{"formula": "Mg2OsRuO8", "sg": "P2", "xc": "MACE-MPA-0 (machine-learned potential)", "isotropic shear modulus μ (Hill approximation) [GPa]": 51.80, "Young's modulus (Voigt–Reuss–Hill average) [GPa]": 134.8, "maximum zone-centre vibrational frequency of the computational cell [cm⁻¹]": 747.7, "ΔE_mix vs. P2/c MgRuO4 and P2/c MgOsO4 [meV per atom]": -13.85, "ν (Hill average)": 0.301, "polycrystalline P-wave velocity [km/s]": 5.609}
{"formula": "GePbCSn", "sg": "#115", "xc": "DFT (PBEsol)", "V/N [Å3/atom]": 23}
{"formula": "WSTe", "sg": "#160", "case": "biaxially strained by -0.5% in the (0001) plane", "xc": "r2SCAN+D3(BJ)", "V/N [Å3/atom]": 21}
{"formula": "Mn2GeSe4", "sg": "#65", "xc": "HSE06 hybrid DFT", "remark": "not the ground state; doubtful", "computed lowest direct bandgap [eV]": 0.839}
{"formula": "AlSCl", "sg": "#156", "case": "+1% [1-100] uniaxial strain", "xc": "rVV10", "strain energy [meV per atom]": 0.576, "uniaxial stress (tension positive) [GPa]": 0.785}
{"formula": "lutetium cobalt carbide LuCoC2", "sg": "#38", "case": "sheared by +2.25% between the [001] and [010] axes", "xc": "HSE06 hybrid DFT", "remark": "doubtful: the differences between the cells may be largely numerical noise or rounding; without LO-TO splitting", "highest optical phonon frequency at Γ [cm⁻¹]": 1385}
{"formula": "CaEu2La3Zn3In3", "sg": "Imm2", "xc": "DFT (PBEsol)", "heat of formation [eV per atom]": -0.4}
{"formula": "barium molybdenum oxide Ba3MoO6", "sg": "#12", "case": "biaxially strained by +2% in the (010) plane", "xc": "HSE06+BSE", "ground-state direct-exciton binding energy [eV]": 1.238, "lowest dipole-allowed exciton energy [eV]": 2.880}
{"formula": "intermetallic CuSn", "sg": "#10", "xc": "DFT (PBEsol)", "mass per unit volume [g/cc]": 8.058, "average nearest-neighbour interatomic distance [Å]": 2.608, "unit-cell parameter a [Å]": 5.554, "cell parameter along the b axis [Å]": 3.454, "lattice parameter c [Å]": 6.342, "angle between the a and c axes of the conventional cell [°]": 112.2}
{"formula": "intermetallic LaHf2Cd3In6", "sg": "#12", "case": "same cell size and shape as LaHf2Zn3In6", "xc": "r2SCAN meta-GGA", "lowest zone-centre optic mode frequency (negative when imaginary) [cm⁻¹]": 68.10}
{"formula": "ordered Cd0.8Hg0.2Se0.4Te0.6", "sg": "#160", "xc": "PET-MAD-S 1.6+D3(BJ) (machine-learned potential)", "lowest zone-centre optic mode frequency (negative when imaginary) [cm⁻¹]": 17.52, "directionally averaged lattice thermal conductivity κ_L at 300 K [W m⁻¹ K⁻¹]": 1.107, "basal-plane (⊥ c) lattice thermal conductivity at T = 300 K [W m⁻¹ K⁻¹]": 1.233, "lattice thermal conductivity (κ_xx + κ_yy + κ_zz)/3 at 300 K with one isotope per element [W m⁻¹ K⁻¹]": 1.113}
{"formula": "Zr2CO", "sg": "#166", "xc": "r2SCAN+SOC", "near-Fermi-level density of states (DOS, window half-width ≈ 0.2 eV) [states/eV per atom]": 0.281, "mean carrier speed at the Fermi energy [10⁵ m/s]": 6.788, "Drude plasma energy ħω_p averaged over directions [eV]": 5.807, "intraband plasma energy for polarisation parallel to the basal plane [eV]": 6.668, "c-axis Drude plasma frequency [eV]": 3.498, "ρ × λ (directional average) [10⁻¹⁶ Ω m²]": 12.45}
{"formula": "intermetallic CrMn2Ni", "sg": "#123", "case": "+1.5% [100] uniaxial strain", "xc": "DFT-LDA", "remark": "doubtful", "near-Fermi-level density of states (DOS, window half-width ≈ 0.2 eV) [states/eV per atom]": 1.101, "mean carrier speed at the Fermi energy [10⁵ m/s]": 1.938, "spin polarization near E_F [%]": -16.31, "largest atomic spin magnetic moment [μ_B]": 2.814}
{"formula": "Mo2RuAg", "sg": "P4mm", "xc": "PET-OMAD-S (machine-learned potential)", "lowest zone-centre optic mode frequency (negative when imaginary) [cm⁻¹]": 82.32}
{"formula": "MgCdCu", "sg": "P4/nmm", "case": "on the lattice of MgAgCu", "xc": "r2SCAN+SOC", "near-Fermi-level density of states (DOS, window half-width ≈ 0.2 eV) [states/eV per atom]": 0.215}
{"formula": "lutetium scandium hafnium germanide LuScHf2Ge8", "sg": "#8", "xc": "SevenNet-0 (machine-learned potential)", "B_0 [GPa]": 81}